1. FeCoAl (space group P3m1), (10-10)-oriented surface, CoAl termination above FeCo: r²SCAN WF 4.44 eV